crystal	space group	system	theory	remark	isotropic hyperfine coupling constant of ¹⁷⁷Hf [MHz]	¹⁷⁷Hf anisotropic hyperfine parameter b (A∥ = a + 2b) [MHz]
monoclinic HfO2	P21/c	S on O's site next to Ta on Hf's site, charge 0, spin 1/2, on the O site with 3 Hf at a mean 2.08 Å, about C1 symmetry, nucleus: Hf with 7 O at 2.04 to 2.23 Å, 3.49 Å from the atom with the most spin	DD-PBE0 on HSE06 geometries	hardly checked against measurements for such a metal; the isotropic part lacks core polarization	13.6	-0.44
ordered Hf0.5Zr0.5O2	Pc, No. 7	Y_{Zr}, polar orthorhombic phase, Hf and Zr in alternate (001) planes, charge 0, spin 1/2, about C1 symmetry, nucleus: Hf with 7 O at 2.03 to 2.28 Å, 4.53 Å from the atom with the most spin	DD-PBE0 on HSE06 geometries	a lower, rearranged state exists; the isotropic part lacks core polarization	1.43	2.04